Calculated properties

α-PbO$_2$-type TiO$_2$ supercell of 16 formula units with 1 Ti replaced by In and another 1 by P, most stable configuration found, fully relaxed cell, P1 symmetry by r²SCAN+rVV10 (remark: not checked against measurements; the α-PbO2-type cell's phonons weren't tested) → average distance from In to its bonded neighbors 2.142 angstrom, effective coordination number (ECN) of indium 5.8, average distance from Ti to its bonded neighbors 1.930 angstrom, effective coordination number (ECN) of titanium 5.3, average distance from P to its bonded neighbors 1.562 angstrom, effective coordination number (ECN) of phosphorus 4